We ran PBEsol on EuH₂(010) surface (Pnma) (film thickness 5.4 Å) and found that its largest atomic spin magnetic moment is 6.651 μB.
We ran LDA on PtPd4Cu4 (I4/mmm) and found that its electronic DOS in a window of about ±0.2 eV centered on the Fermi energy is 0.791 states/eV per atom.
We ran PBEsol on ZnHg2Se2Te (P1) and found that its mean atomic volume is 28.4 Å3/atom.
We ran HSE06 on TiCu₃O₄ (Cm) and found that its electronic DOS in a window of about ±0.4 eV centered on the Fermi energy is 0.291 states/eV per atom.